Calculations on BaHfS3 (barium hafnium sulfide) (P4mm) (lattice parameters set to SrHfS3 values) with HSE06@PBE yield a calculated band gap of 1.51 eV.
Calculations on W15Co (Pm-3m) with EAM (force field) yield a minimum optical phonon frequency ω_min at the Γ point (imaginary modes negative) of 118.2 1/cm.